Calculated properties

* thortveitite-type In2O7Si2, -3% biaxial strain in the (100) plane: LDA longest center-to-vertex distance in the In coordination polyhedron 2.206 Å, relative change in the (100) interplanar spacing 2.774 %
* Ge7C (space group P3m1): PBEsol theoretical density 5.356 g/cm³, nearest-neighbor distance averaged over all atoms 2.281 Å, unit-cell edge length a 3.835 Å, unit cell dimension c 12.67 Å, average C-site bond length (4 nearest neighbors) 2.210 Å
* CoGe (space group P63/mmc): LDA D(E) averaged from about 0.2 eV below to about 0.2 eV above E_F 0.903 states/eV per atom, energy difference ΔE with respect to the C2/m phase 515.7 meV atom⁻¹
* cuprite (Cu2O), +0.8% biaxial strain in the (001) plane: rigid-ion Morse (force field) energy difference ΔE with respect to the unstrained lattice -0.134 meV atom⁻¹, average in-plane stress (σ_xx + σ_yy)/2 (tensile > 0) -0.211 GPa
* AlFe2MnO6 (space group P4/mmm), at 8 GPa: HSE06 largest single-site spin moment (m_max) 3.839 μ_B
* Ag5In3Sb4 (space group Pmm2), +5.4% shear strain between [001] and [010]: PBEsol nearest-neighbor distance averaged over all atoms 2.925 Å, distance from antimony to the closest atom in its first coordination shell 2.887 Å, longest center-to-vertex distance in the Sb coordination polyhedron 3.670 Å
* omega-Ta (space group P6/mmm): PBE single-crystal elastic constant C44 -6.52 GPa
* Ge3Pt4Si (space group Pm): PET-MAD-S 1.6 (machine-learned potential) E_form -0.52 eV per atom
* Cd2F6Hg (space group Immm), -1% biaxial strain in the (100) plane: LDA energy difference ΔE with respect to the unstrained lattice 1.145 meV atom⁻¹, average in-plane stress (σ_xx + σ_yy)/2 (tensile > 0) -1.381 GPa
* AlInS3 (space group P63/mmc), -0.5% uniaxial strain along [11-20]: SevenNet-l3i5 (machine-learned potential) energy difference ΔE with respect to the unstrained lattice 0.090 meV atom⁻¹, stress along the uniaxial loading direction (positive for tension) -0.274 GPa
* Ga2Ge2Se5 (space group P-3m1), at 6 GPa: r²SCAN+rVV10 D(E) averaged from about 0.2 eV below to about 0.2 eV above E_F 0.150 states/eV per atom
* Mg3Zn2O5 (space group I4/mmm): PBEsol directionally averaged hole effective mass (harmonic mean) 0.841 mₑ
* BMgNaO3 (space group C2/c), +1% uniaxial strain along [100]: PBEsol (remark: doubtful) directionally averaged hole effective mass (harmonic mean) 1.579 mₑ
* PbS, freestanding sheet: PBEsol calculated min. direct gap 1.544 eV
* MgSnBi2 (space group R3m): r²SCAN unit-cell edge length a 4.779 Å, unit cell dimension c 22.62 Å, theoretical density 6.248 g/cm³, nearest-neighbor distance averaged over all atoms 2.869 Å
* Hf2N5Zr3 (space group C2/m), +4.5% shear strain between [001] and [010]: PBEsol D(E) averaged from about 0.2 eV below to about 0.2 eV above E_F 0.319 states/eV per atom, energy difference ΔE with respect to the unstrained lattice 15.05 meV atom⁻¹, σ_shear 9.281 GPa